DFT results

[r²SCAN+rVV10] a-SiO₂ with an OH site density of 4.1 sites/nm², reaction O-H* + HfCpCl3 → O-Hf(C5H5)Cl2* + HCl (HfCpCl3 = trichloro(cyclopentadienyl)hafnium) at a full inhibitor layer of bis(dimethylamino)dimethylsilane (bound by SiMe2(NMe2)2 + H* → SiC4H12N* + C2H7N; 2.1 per nm²), less one molecule per cell,, cell footprint 1.45 nm² (remark: not checked against measurements; one patch of a glass that a learned potential made; the reference layer relaxed to a lower form; the slab has a lower form): transition-state level, with the zero of energy at the separated reactants = -0.01 eV, activation energy Ea referenced to the adsorbed state = 0.70 eV, shift of the transition-state energy by the inhibitor, inhibited less uninhibited surface, each at its best site = 0.40 eV, E(adsorbed products) − E(separated reactants) = -0.36 eV, ΔE_rxn (separated reactants → separated products) = -0.05 eV